ZnP2 (Pna21)
functional: r2SCAN shifted to the HSE06 gap
calculated absorption edge offset above Eg: 0.50 eV
direct absorption onset at α = 10 μm⁻¹: 3.02 eV
direct-transition absorption coefficient α(589 nm): 0.00 per μm
η_max of an ideal 0.5 μm thick solar cell (direct transitions only): 7.6 %

Tl2GeIBr3 (I4mm, tetragonal)
functional: r2SCAN+rVV10 shifted to the HSE06 gap
calculated absorption edge offset above Eg: 0.01 eV
direct absorption onset at α = 10 μm⁻¹: 2.38 eV
direct-transition absorption coefficient α(589 nm): 9.1 per μm
η_max of an ideal 0.5 μm thick solar cell (direct transitions only): 32.3 %

stannite Cu2ZnGeS4
functional: r2SCAN shifted to the HSE06 gap
calculated absorption edge offset above Eg: 0.04 eV
direct absorption onset at α = 10 μm⁻¹: 2.53 eV
direct-transition absorption coefficient α(589 nm): 4.3 per μm
η_max of an ideal 0.5 μm thick solar cell (direct transitions only): 27.7 %

IrAsS (Pca21, orthorhombic)
functional: r2SCAN shifted to the HSE06 gap
calculated absorption edge offset above Eg: 0.82 eV
direct absorption onset at α = 10 μm⁻¹: 3.12 eV
direct-transition absorption coefficient α(589 nm): 0.00 per μm
η_max of an ideal 0.5 μm thick solar cell (direct transitions only): 2.7 %

C5H3ClCuNS (P21/c, monoclinic)
functional: r2SCAN+rVV10 shifted to the HSE06 gap
calculated absorption edge offset above Eg: 0.01 eV
direct absorption onset at α = 10 μm⁻¹: 2.47 eV
direct-transition absorption coefficient α(589 nm): 0.00 per μm
η_max of an ideal 0.5 μm thick solar cell (direct transitions only): 16.8 %

Th2S3-type Ti2O3 (Pnma)
functional: r2SCAN+U shifted to the HSE06 gap
calculated absorption edge offset above Eg: 0.19 eV
direct absorption onset at α = 10 μm⁻¹: 1.79 eV
direct-transition absorption coefficient α(589 nm): 23 per μm
η_max of an ideal 0.5 μm thick solar cell (direct transitions only): 27.7 %

MgZrNi2Sb2 (I-42d, tetragonal)
functional: r2SCAN shifted to the HSE06 gap
calculated absorption edge offset above Eg: 0.70 eV
direct absorption onset at α = 10 μm⁻¹: 1.33 eV
direct-transition absorption coefficient α(589 nm): 41 per μm
η_max of an ideal 0.5 μm thick solar cell (direct transitions only): 6.2 %

CaYFe2O6 (Pmn21, orthorhombic)
functional: r2SCAN+U shifted to the HSE06 gap
calculated absorption edge offset above Eg: 0.29 eV
direct absorption onset at α = 10 μm⁻¹: 1.63 eV
η_max of an ideal 0.5 μm thick solar cell (direct transitions only): 24.3 %